Formula, Symmetry, System, Method, Remark, Result
Cu2Ga2TeSe3, C2, -, DD-r²SCANH with spin-orbit coupling, -, excess of the least direct gap over the band gap by DD-r2SCANH 0.00 eV
RbNa3Hg4, Pmma, (221) surface, r²SCAN, -, work function 2.60 eV
cubic GeTe, Fm-3m, (111) surface, r²SCAN, perhaps lowered by a distortion, surface energy 0.22 J/m2
tetragonal InKTe2, "I4/mcm, No. 140", -, "AMSET without the carriers' screening of phonons (r²SCAN's bands fitted to HSE06's, with spin-orbit coupling)", -, share of polar phonons in the pure crystal's scattering of electrons at 600 K 99 %; ratio of the best axis's peak power factor with electrons at 600 K by AMSET to the worst axis's at that doping 3.3; peak power factor with electrons at 600 K by AMSET along the best axis 15.7 μW/(cm K²); conductivity with 10¹⁹ electrons per cm³ at 600 K by AMSET 53 S/cm; mobility with 10¹⁹ electrons per cm³ at 600 K by AMSET 33 cm²/(V s)
Ca6SnO8, Fm-3m, -, HSE06, -, net moment 0.00 μB/atom
tetragonal In11S16, "P-4m2, No. 115", -, r²SCAN, -, contrast of the reflectance between polarisations at 633 nm 0 points; mean ε2 of the transitions between bands from 800 to 2500 nm 1.3; mean absorption of a small sphere in water from 700 to 1350 nm 1.11 μm² per μm³; mean absorption of a small sphere in water from 400 to 700 nm 1.3 μm² per μm³
trigonal Nb2Ta6Ti, "P-3m1, No. 164", -, "Ziman's formula (on r²SCAN's electron-phonon coupling, with PBEsol's spin-orbit correction)", -, "rise of the phonon-limited resistivity with temperature at 300 K in r2SCAN, with any correction for spin-orbit coupling 0.352 % per K"
tetragonal Ga2Co5Fe, "I4/mmm, No. 139", -, "phonons alone in PBEsol, with the spins held in order, at 300 K", -, phonon-limited mean free path of electrons at 300 K 19.0 nm; phonon-limited resistivity at 300 K 8.34 μΩ cm
Ag2BeSnSe4, I-42m, -, r²SCAN+rVV10, -, bulk modulus 59 GPa
orthorhombic barium dihydride (BaH2), "Pnma, No. 62", -, phonons at Γ and the response to a field (r²SCAN), -, "static permittivity, as AMSET was given it 10.5; polar phonon's effective energy 109 meV"
Cr5Si3, I4/mcm, -, "r²SCAN, from the Fermi surface", -, mean plasma frequency 1.38 eV
orthorhombic GaY3O, "Cmcm, No. 63", -, r²SCAN, -, ratio of the second-greatest to the greatest of the three principal plasma energies 0.43; share of sunlight that a flat surface absorbs 50 %; transmittance of daylight through a film 200 nm thick 0.00 %; plasmonic quality −ε1/ε2 at 555 nm 0.00; reflectance at 555 nm 48 %; contrast of the reflectance between polarisations at 555 nm 5 points
spinel magnesium indate, "Fd-3m, No. 227", -, Boltzmann equation in r²SCAN, -, "share of the lattice thermal conductivity that is tunnelling between modes at 300 K by the Boltzmann equation in r2SCAN 2.00 %; ratio of the best direction's lattice thermal conductivity to the worst's at 300 K by the Boltzmann equation in r2SCAN 1.00; lattice thermal conductivity in its worst direction at 300 K by the Boltzmann equation in r2SCAN 24.61 W/(m K); mean width of the phonons, as a share of their frequency, at 300 K by the Boltzmann equation in r2SCAN 1.20 %; mean lattice thermal conductivity at 300 K by the Boltzmann equation in r2SCAN 24.61 W/(m K); mean lattice thermal conductivity in r2SCAN at 300 K in grains of 20 nm 4.5 W/(m K)"
monoclinic PSe2, "P21, No. 4", -, strained cells' stresses (r²SCAN+rVV10), -, "longitudinal modulus, as AMSET was given it 28 GPa"
tetragonal Al2CuLiTe4, "I-4, No. 82", -, r²SCAN+rVV10, -, calculated band gap 2.07 eV
orthorhombic Ga2Zr4S, "Pbam, No. 55", -, r²SCAN, -, ratio of the second-greatest to the greatest of the three principal plasma energies 0.66; share of sunlight that a flat surface absorbs 48 %; transmittance of daylight through a film 200 nm thick 0.00 %; plasmonic quality −ε1/ε2 at 555 nm 0.00; reflectance at 555 nm 49 %; contrast of the reflectance between polarisations at 555 nm 5 points